Task: estimate the r2SCAN result for Nb4Mo11B20 (Immm).
Answer: shortest B–B distance 1.79 angstrom, Mo–B nearest-neighbor distance 2.29 angstrom and Nb–B nearest-neighbor distance 2.40 angstrom

Task: estimate the r2SCAN result for Ba7 F34 Sc7 (C2/m, #12).
Answer: occupation n_5p per Ba atom 5.9, occupied Ba 5p band center relative to the valence band maximum -15.54 eV, occupation n_3d per Sc atom 1.1, occupied Sc 3d band center relative to the valence band maximum -8.75 eV, occupation n_2p per F atom 5.6 and occupied F 2p band center relative to the valence band maximum -8.42 eV

Q: What does r2SCAN+rVV10 give for B1 Co1 La1 (P4/nmm, #129)?
A: The compression modulus is 68 GPa.

Task: estimate the r2SCAN result for La2Ni3AgSi4 (P-4m2).
Answer: average QTAIM atomic volume of La 20.0 Å^3, average QTAIM atomic volume of Ni 14.9 Å^3, average QTAIM atomic volume of Ag 18.5 Å^3 and average QTAIM atomic volume of Si 16.5 Å^3

Task: estimate the r2SCAN+rVV10 result for Ca4 S1 Sb2 (I4/mmm, #139).
Answer: ab-plane hole mass 0.86 mₑ and hole effective mass along c 0.22 mₑ

Task: estimate the r2SCAN+rVV10 shifted to the HSE06 gap result for Na4MgSi2Te6 (C2).
Answer: n(589 nm) nearly ⊥ bc 2.60, refractive index at 9° from [001] at a wavelength of 589 nm 2.77 and refractive index n along [010] at λ = 589 nm 2.86

Q: What does r2SCAN give for C2 Ge1 In1 Sc4 (P-6m2, #187)?
A: The volume per atom is 17.6 Å³ per atom.

Task: estimate the r2SCAN+U+rVV10 result for Cu2HgI5 (P1).
Answer: Cu–I nearest-neighbor distance 2.54 angstrom and Hg–I nearest-neighbor distance 2.70 angstrom

Q: What does r2SCAN give for Al3 La3 Si2 (Cmcm, #63)?
A: The E$_{form}$ is -0.64 eV/atom.

Task: estimate the r2SCAN result for Al5 Ru6 W1 (Cmmm, #65).
Answer: small-sphere absorption in water over the 400–700 nm range 8.6 μm²/μm³ and small-sphere absorption in water over the 700–1350 nm range 9.0 μm²/μm³

Q: What does r2SCAN give for Ag1 Al2 Ga1 (C2/c, #15)?
A: The occupation n_4d per Ag atom is 9.7, the Ag 4d-band center vs. E$_F$ (occupied states) is -5.92 eV, the occupation n_4s per Ga atom is 1.2, the Ga 4s-band center vs. E$_F$ (occupied states) is -6.01 eV, the occupation n_4p per Ga atom is 2.2 and the Ga 4p-band center vs. E$_F$ (occupied states) is -4.31 eV.

Q: What does r2SCAN+U give for YFe$_2$CmO$_6$ (Pmc2$_1$, #26)?
A: The Cm 5f electron count per atom (filled states) is 7.1, the occupied Cm 5f band center relative to the VBM is -0.77 eV, the occupation n_2p per O atom is 5.0 and the occupied O 2p band center relative to the valence band maximum is -2.66 eV.

Task: estimate the r2SCAN result for Mg3 N1 P1 (P2$_1$/m, #11).
Answer: average QTAIM atomic volume of Mg 6.3 Å^3, average QTAIM atomic volume of P 42.4 Å^3 and average QTAIM atomic volume of N 27.8 Å^3

Task: estimate the HSE06 result for Be2 F8 Mn1 Sr1 (C2/m, #12).
Answer: maximum absolute local magnetic moment on Mn (atomic-sphere integration) 4.22 μB

Task: estimate the r2SCAN result for Co2 Fe1 (Cmcm, #63).
Answer: saturation magnetization 2.30 T and electron spin polarisation at ε$_F$ -60 %

Task: estimate the HSE06 result for As1 Ca2 O1 Sb1 Sr2 (I4mm, #107).
Answer: calculated band-gap energy 1.57 eV

Task: estimate the r2SCAN result for Na3 Np2 S6 Y1 (C2/m, #12).
Answer: energy separation between the spin-up and spin-down valence band maxima 2.15 eV and onset of opposite-spin states above the bottom of the conduction band 0.41 eV

Task: estimate the r2SCAN result for Sc8As4PS3 (R-3m).
Answer: stiffness coefficient c$_{11}$ 182 GPa, stiffness coefficient c$_{12}$ 48.2 GPa, stiffness coefficient c$_{13}$ 60.9 GPa, stiffness coefficient c$_{33}$ 169 GPa, stiffness coefficient c$_{44}$ 80.6 GPa and stiffness coefficient c$_{14}$ -17.3 GPa

Q: What does r2SCAN+rVV10 give for Ag3 Cl7 Pd1 (Cm, #8)?
A: The energy separation between the two highest valence bands is 0.02 eV.

Task: estimate the r2SCAN+U result for Br1 F4 Pu2 (R-3m, #166).
Answer: volume per atom 17.4 Å³ per atom

Q: What does r2SCAN give for Cr1 Ga4 Rh5 (Pmmm, #47)?
A: The occupation n_3d per Cr atom is 4.8, the Cr 3d-band center vs. E$_F$ (occupied states) is -1.90 eV, the occupation n_4d per Rh atom is 8.4, the Rh 4d-band center vs. E$_F$ (occupied states) is -3.04 eV, the occupation n_4s per Ga atom is 1.0 and the Ga 4s-band center vs. E$_F$ (occupied states) is -8.12 eV.

Task: estimate the r2SCAN result for Ag2 Ga4 Mg3 (C2/m, #12).
Answer: EFG V$_{zz}$ (Ag) 9.63 ×10²¹ V/m² and EFG asymmetry parameter η at the Ag site 0.24

Task: estimate the r2SCAN result for ScRu5Al4 (P4/mmm).
Answer: volume per atom 13.9 Å³ per atom

Q: What does r2SCAN give for Sm3 Zn11 (Immm, #71)?
A: The occupation n_5d per Sm atom is 3.1, the Sm 5d-band center vs. E$_F$ (occupied states) is -2.08 eV, the occupation n_3d per Zn atom is 10 and the Zn 3d-band center vs. E$_F$ (occupied states) is -7.45 eV.